DFT results

We ran PBEsol on AlO3Y (R-3c, No. 167) ([0001] axis strained uniaxially by -3.6%) and found that its mean lateral strain ε_lat is 0.677 %. We ran PBE on HfO8TaTi2 (Pmmm, No. 47) and found that its density is 6.938 g/cm3, its mean NN distance is 2.014 Å, its cell parameter a is 3.070 Å, its lattice constant b is 6.725 Å, its length of lattice vector c is 6.762 Å and its average distance from the Ta site to its 6 nearest neighbors is 2.018 Å. We ran PBE on W3MoO12 (P4) (+1.5% biaxial strain in the (001) plane, other dimensions held) and found that its elastic strain energy is 3.320 meV per atom and its average in-plane normal stress (+ tensile, − compressive) is 3.771 GPa. When Al2N3Y (P-3m1, No. 164) is calculated with PET-OMAD-S (machine-learned potential), the formation energy from the elements is -1.3 eV per atom. When SnSi3 (P3m1) (on the lattice of GeSi3) is calculated with PET-OMAD-S (machine-learned potential) (remark: without LO-TO splitting), the highest phonon wavenumber at q = 0 (without LO–TO splitting) is 521 cm⁻¹. When GaAlSb2 (R3m) (+3.38% shear strain between [1-100] and [11-20]) is calculated with PW91, the elastic strain energy is 3.344 meV per atom and the shearing stress is 1.052 GPa. We ran PBEsol on Cd3S2Se (P-3m1, No. 164) and found that its bulk modulus is 80 GPa. We ran LDA on NbSe8V3 (C2/m, No. 12) and found that its DOS within ~0.4 eV of EF is 0.676 states/eV per atom, its degree of spin polarisation around EF is 20.84 % and its highest spin magnetic moment among all atomic sites is 1.004 Bohr magnetons.